At the r2SCAN+rVV10 level, Ba2ZnGeO (P2_1/m) shows a Zn–O nearest-neighbor distance of 2.01 angstrom, a Zn–Ge nearest-neighbor distance of 2.46 angstrom and a Ba–O nearest-neighbor distance of 2.61 angstrom. At the r2SCAN+rVV10 level, Fr2PS5 (P-1) shows an average volume per atom of 32 Å3/atom. According to HSE06, BiScIn2O6 (R3) has a theoretical minimum direct energy gap of 3.96 eV, a theoretical band gap with SOC of 3.53 eV and a theoretical direct band gap with SOC of 3.58 eV. At the r2SCAN+rVV10 level, C30H18N10PtS6 (P-1) shows an energy above the hull (EAH) of 255 meV/atom, a cohesive energy (E_coh) of 5.24 eV per atom, a crystal density of 1.98 g/cm^3 and a ΔEf with SOC of 0.081 eV per atom. At the HSE06 level, MnGa2TeO8 (Cmmm) shows a theoretical minimum direct energy gap of 3.03 eV and a theoretical band gap with SOC of 2.97 eV. According to r2SCAN+U, AgCuNi2F8 (Cmmm) has a logarithmic volume derivative of the magnetic moment of 0.10 and a bulk modulus under hydrostatic loading of 110 GPa. According to r2SCAN, Hf2NiSi2 (C2/m) has an ε″ (interband, 0.5 eV) of 49, an ε″ (interband, 0.75 eV) of 30, an ε″ (interband, 1 eV) of 27, an ε″ (interband, 1.25 eV) of 22, an ε″ (interband, 1.5 eV) of 20 and an ε″ (interband, 2 eV) of 21. According to r2SCAN+rVV10, RbTlRuBr6 (P312) has a CBM effective mass of 2.70 m₀. At the r2SCAN level, Zr4InN (P2/m) shows a DOS at EF of 0.56 per eV per atom. At the r2SCAN level, CaYSc2 (P4mm) shows a spectral reflectance R(λ) at 450 nm of 47 %, a spectral reflectance R(λ) at 550 nm of 55 %, a spectral reflectance R(λ) at 633 nm of 57 % and a spectral reflectance R(λ) at 650 nm of 57 %. At the HSE06 level, Al2GeS (I-42d) shows a theoretical band gap of 1.8 eV. According to r2SCAN, MnPd6Ga2 (C2/m) has an elastic tensor component C11 of 215 GPa, an elastic tensor component C12 of 155 GPa, an elastic tensor component C13 of 114 GPa, an elastic tensor component C22 of 197 GPa, an elastic tensor component C23 of 143 GPa and an elastic tensor component C33 of 237 GPa. At the r2SCAN level, Hf2GeSb3 (P-4m2) shows an ωp of 3.60 eV, an rms Fermi velocity ⟨v_F²⟩^(1/2) of 5.88 ×10⁵ m/s, a product of resistivity and mean free path of 24.8 ×10⁻¹⁶ Ω m², a lowest Drude plasma frequency of 2.11 eV, a Drude plasma energy (maximum over directions) of 4.15 eV and a product of bulk resistivity and mean free path (ρ0λ) along the optimal axis of 19.4 ×10⁻¹⁶ Ω m². At the r2SCAN level, SrRh2IrGa4 (R-3m) shows a CIELAB lightness of 77, a CIE a* of -5, a yellowness (b*) of 10 and a CIE 1976 a,b chroma of 11. According to r2SCAN, YAuGa (Pnma) has a per-atom electron population of the occupied Y(4d) states of 2.0, a band center ε_4d − EF of occupied Y states of -2.63 eV, a per-atom electron population of the occupied Au(5d) states of 9.5, a band center ε_5d − EF of occupied Au states of -5.25 eV, a per-atom electron population of the occupied Ga(4s) states of 1.2 and a band center ε_4s − EF of occupied Ga states of -6.68 eV. At the r2SCAN level, La2CuAu3Zn4 (P-4m2) shows a spectral reflectance R(λ) at 450 nm of 59 %, a spectral reflectance R(λ) at 550 nm of 57 %, a spectral reflectance R(λ) at 633 nm of 66 % and a spectral reflectance R(λ) at 650 nm of 67 %.